Calculations on V10NiPt in #2 with GAM (remark: doubtful: it includes the strain energy of another functional's geometry) yield a mixing enthalpy with respect to C2/m V5Pt and C2/m V5Ni of 0.463 meV/atom.